Computed values

| crystal | case | method | result |
|---|---|---|---|
| rhombohedral indium monoselenide | [1-100]–[0001] shear strain: +3% | PET-OMAD-S+D3(BJ) (machine-learned potential) | strain-induced change in total energy 1.202 meV atom⁻¹; shear stress σ_s 0.497 GPa |
| alpha-BaHfP2O8 | - | HSE06 | average Hf-site bond length (6 nearest neighbors) 2.061 Å |